Simulation summary

Within PBE, the zinc tin oxide ZnSnO2 (space group #99) is found to have a calculated smallest direct gap of 1.805 eV.